Calculated properties

rev-vdW-DF2//r2SCAN+rVV10 predicts that tetrakis(dimethylamido)hafnium adsorbed on a full inhibitor layer of 1,2,4-triazole (bound by triazole + OH* → C2H2N3* + H2O; 4.2 per nm²) on a-HfO2 with an OH site density of 6.7 sites/nm² (cell footprint 1.19 nm²) (remark: not checked against measurements; one patch of a glass that a learned potential made) has an energy change on adsorption of the intact molecule (negative if bound) of -1.13 eV.
HISS + transition-state theory with r2SCAN prefactors gives interstitial H in non-crystalline Ga-Zn oxide of metal ratio Ga:Zn = 1:1 (model 4 (162 atoms/cell)) (remark: a learned potential made the glass; the activation energy is too high, to judge by measurements; the highest saddle's energy is only estimated) a common logarithm of the defect's diffusion coefficient in cm² s⁻¹, charge state +1, 100 °C of -22.0, a common logarithm of the defect's diffusion coefficient in cm² s⁻¹, charge state +1, 200 °C of -17.6, a common logarithm of the defect's diffusion coefficient in cm² s⁻¹, charge state +1, 300 °C of -14.7 and a common logarithm of the defect's diffusion coefficient in cm² s⁻¹, charge state +1, 400 °C of -12.6.
DFT-r2SCAN predicts that Ag_i in amorphous SiO2 (+1 charge state, average over supercells) (remark: a learned potential made the glass) has a Bader charge of Ag at the migration saddle point of 0.77 e, a total magnetisation at the diffusion saddle point of 0 Bohr magnetons, a first-neighbor distance of Ag at the saddle point for migration of 2.38 angstrom and a strain energy of the amorphous host at the migration saddle point of 0.44 eV.
harmonic transition-state theory on r2SCAN+rVV10//rev-vdW-DF2 predicts that the reaction CH2CHCCH* → CH2CHCC* + H* on Si-terminated PtSi(011) (axes b < a < c) (remark: the same calculation in rev-vdW-DF2 missed its lab check on barriers; the surface itself rearranges) has a base-10 logarithm of the per-site reverse rate constant in s⁻¹ at 300 °C and unit coverages of 0.8.